{"compound": "DyRbSe2", "space_group": "#166", "method": "HISS", "net magnetic moment μ [Bohr magnetons per atom]": 1.25}
{"compound": "Fe5CoNi", "space_group": "#8", "system": "-4.5% biaxial strain in the (100) plane", "method": "PBEsol", "net magnetic moment μ [Bohr magnetons per atom]": 2.11}
{"compound": "LiLa2RuO6", "space_group": "#12", "method": "PBEsol", "net magnetic moment μ [Bohr magnetons per atom]": 0.30}
{"compound": "WIr2Co", "space_group": "I4/mmm", "system": "spins parallel", "method": "r2SCAN", "net magnetic moment μ [Bohr magnetons per atom]": 0.49}